{"formula": "cyclo[C(CHCHO)CHCHCHCH]* → cyclo[C(CHCO)CHCHCHCH]* + H* on Rh(100)", "xc": "rev-vdW-DF2", "remark": "this method missed its lab check", "transition-state energy relative to the adsorbed reactant [eV]": 0.56, "energy of the activated complex relative to the reactant in the gas phase [eV]": -4.34}
{"formula": "reaction Ru(C6H6)(chd)* → Ru(cyclo[CH2CHCHCHCHCH])(C6H6)* + H* on Al-terminated RuAl(100) precovered with 1.2 chd per nm²", "case": "1.61 nm² cell, chd: 1,3-cyclohexadiene", "xc": "rev-vdW-DF2", "remark": "this method missed its lab check on clean surfaces' barriers", "transition-state energy relative to the adsorbed reactant [eV]": 1.39, "energy of the activated complex relative to the reactant in the gas phase [eV]": 0.61, "ΔΔE_TS (covered − clean, each vs. gas phase) [eV]": 0.48}
{"formula": "reaction Si2H6* → 2 SiH3* on Ru(10-15) precovered with 2.4 Me-amd per nm²", "case": "1.69 nm² cell, Me-amd: N,N'-dimethylacetamidinate", "xc": "RPBE//rev-vdW-DF2", "remark": "an adsorbate has partly split; an adsorbed state may be short-lived; it may split as it lands; the barrier may be far too high, as the path may not begin at the reactant's lowest pose; only an estimate, as no saddle converged", "transition-state energy relative to the adsorbed reactant [eV]": 0.37}
{"formula": "CH3CH(CH3)NC(CH2)NC(CH3)CH3* dissociating to CH3CH(CH3)NC(CH2)NC(CH2)CH3* + H* on Al/Cu-terminated η2-CuAl(001) (b < c < a)", "xc": "r2SCAN+rVV10//rev-vdW-DF2", "remark": "the same calculation in rev-vdW-DF2 missed its lab check; the barrier may be far too high, as the path may not begin at the reactant's lowest pose", "transition-state energy relative to the adsorbed reactant [eV]": 0.88}
{"formula": "SiHCl3(a) → SiCl3(a) + H(a) on Si-terminated t-WSi2(112) predosed to a coverage of 14.5 F atoms/nm²", "case": "simulation cell of 1.24 nm² in the surface plane", "xc": "RPBE//rev-vdW-DF2", "remark": "the surface itself rearranges; the layer rearranges into a lower form than its reference; the layer has a lower arrangement that the search missed; counts from the reactant's rearranged layer; may include a further rebuilding of the surface; the barrier may be too low, as DFT didn't follow the whole path; the reactant is unbound in this method, so this means little", "transition-state energy relative to the adsorbed reactant [eV]": 2.07}
{"formula": "decomposition of Si3H8* to SiH3SiH2* + SiH3* on t-MoSi2(112) with Si termination and a precoverage of 1.8 C6H6/nm²", "case": "simulation cell of 1.65 nm² in the surface plane", "xc": "r2SCAN+rVV10//rev-vdW-DF2", "remark": "the same calculation in rev-vdW-DF2 missed its lab check on clean surfaces' barriers; only an estimate, as no saddle converged", "transition-state energy relative to the adsorbed reactant [eV]": 0.93, "energy of the activated complex relative to the reactant in the gas phase [eV]": 0.30}
{"formula": "the reaction Hf(N(CH3)2)3(NH)* → Hf(N(CH3)2)3* + NH* on Hf/N-terminated HfN(100)", "xc": "optB88-vdW//rev-vdW-DF2", "remark": "the same calculation in rev-vdW-DF2 missed its lab check", "transition-state energy relative to the adsorbed reactant [eV]": 2.09}
{"formula": "CH3OH* → CH3* + OH* on Ir(211) precovered with 12.8 F atoms/nm²", "case": "simulation cell of 1.09 nm² in the surface plane", "xc": "RPBE//rev-vdW-DF2", "remark": "the barrier may be far too high, as the path may not begin at the reactant's lowest pose", "transition-state energy relative to the adsorbed reactant [eV]": 2.29, "ΔΔE_TS (covered − clean, each vs. gas phase) [eV]": -0.06}